Simulation summary

| Formula | Symmetry | System | Functional | Ionisation energy [eV] |
|---|---|---|---|---|
| orthorhombic In3AsSb2 | Imm2, #44 | (010)-oriented surface, 13.5 Å film | PBEsol | 4.60 |